Q: What does GGA-PBE give for K3BrI2 (P-3m1, trigonal)?
A: The volume per atom is 43 A^3/atom.

Task: estimate the r²SCAN result for a neutral Ti vacancy in Ti2CS (P63/mmc) (32-atom cell).
Answer: average outward displacement of the defect's nearest neighbors 0.096 Å and largest host-atom relaxation distance 0.096 Å

Q: What does PBE+rVV10L give for the (101) face of NiCoSi4 (P4/mmm, tetragonal) (film 12.3 angstroms in thickness) (remark: doubtful: it includes the strain energy of another functional's geometry)?
A: The surface energy γ is 1.6 J/m2.

Task: estimate the GGA-PBEsol result for TiHfN2 (P4/nmm, tetragonal) (remark: doubtful: it includes the strain energy of another functional's geometry).
Answer: formation enthalpy -2.1 eV per atom

Task: estimate the GGA-PBE result for the N_Se defect in ZnNa2Se2 (Ibam, orthorhombic) (25% N-doped).
Answer: unit cell dimension a 6.442 Å, cell length b 11.44 Å, lattice constant c 5.981 Å, average distance from the dopant site to its 2 nearest neighbors 1.997 Å and relative change in volume per atom -9.965 %

Q: What does GGA-PBE give for ZrSiN2O (Cc, monoclinic)?
A: The smallest interatomic separation is 1.640 Å.

Q: What does PET-OMat-S (machine-learned potential) give for ZrTiN2 (Pmmn)?
A: The formation enthalpy is -1.7 eV per atom.

Q: What does DFT-LDA give for the neutral Mg_Zn defect in ZnCdMg2S4 (R3m, rhombohedral) (32-atom supercell, referenced to the pure elements) (remark: doubtful: it includes the strain energy of another functional's geometry)?
A: The energy of formation is -1.5 eV.

Task: estimate the GGA-PBE result for the (001) face of elemental silicon (Si) (Ia-3, cubic) (slab thickness 6.7 Å, H-passivated).
Answer: ionisation energy 4.4 eV

Task: estimate the GGA-PBEsol result for the (11-20) face of Pb5S3Se2 (R-3m, rhombohedral) (film 8.5 angstroms in thickness).
Answer: electron affinity (EA) 3.5 eV

Q: What does GGA-PBEsol give for the (101) surface of Bi2O2Se (I4/mmm) (11.1 Å film)?
A: The nearest-neighbor distance averaged over all atoms is 2.359 Å, the distance between the top and bottom atomic planes of the slab is 9.621 Å and the smallest interatomic separation is 2.163 Å.

Task: estimate the MACE-MPA-0 (machine-learned potential) result for Al2RbCsAs2O7 (Imm2, orthorhombic).
Answer: formation enthalpy -2.3 eV per atom

Q: What does HSE06@PBE give for α-Ga2O3 (R-3c)?
A: The computed E_gap is 4.4 eV.
Experiment gives it a band gap of 5.1 eV (α, corundum).

Task: estimate the GGA-PBEsol result for ReMoS3Te (P3m1, trigonal).
Answer: D(E) averaged from about 0.4 eV below to about 0.4 eV above E_F 0.325 states/eV per atom

Task: estimate the PET-MAD-S 1.6 (machine-learned potential) result for the (10-10) face of wurtzite indium mononitride (film 12.2 angstroms in thickness).
Answer: surface energy γ 1.4 J/m2

Task: estimate the GGA-PBEsol result for the (010) surface of TiPtSi2 (P21/m) (5.6 Å film).
Answer: surface energy γ 1.9 J/m2

Task: estimate the PET-OMat-S+D3(BJ) (machine-learned potential) result for an atomically thin sheet of TiPbCl3I3 (P3, trigonal) (2L).
Answer: cleavage energy E_cl 0.2 J/m2

Task: estimate the GGA-PBE result for a neutral Sb-on-Ag antisite (3-fold site) in Ag5HgSbO6 (P-31c) (26-atom cell, from the pure elements).
Answer: energy of formation -0.3 eV

Task: estimate the SevenNet-l3i5 (machine-learned potential) result for Zr4VTa3C4N4 (P3m1, trigonal).
Answer: elastic constant C44 60.46 GPa, ω_max(Γ) of the simulation cell 683.8 cm-1 and ΔH_mix relative to TaZrCN (P3m1) and VZrCN (P3m1) -0.920 meV per atom

Task: estimate the SevenNet-l3i5 (machine-learned potential) result for the Ge_Ga defect (next to 4 Sb) in Ga3AsSb2 (P3m1, trigonal) (1 of 12 replaced).
Answer: ΔE_sub 0.7 eV

Task: estimate the GGA-PBE result for the (11-20) surface of Ti (P6/mmm) (4.6 Å film).
Answer: surface energy γ 1.9 J/m2
Measurements on Ti (phase not stated) find a mean surface energy of 1.7 J/m² (high temperature, printed temperature unit doubtful).

Q: What does HSE06@PBE give for the (010) face of Al4GaAs5 (Cm, monoclinic) (film 8.0 angstroms in thickness)?
A: The computed minimum direct band gap is 2.134 eV.

Task: estimate the PBEsol+U result for cation-ordered wurtzite WZn3N4.
Answer: electron effective mass 0.87 mₑ

Q: What does PET-OMat-S (machine-learned potential) give for Si10GeCSn8 (P1, triclinic)?
A: The formation enthalpy is 0.2 eV per atom.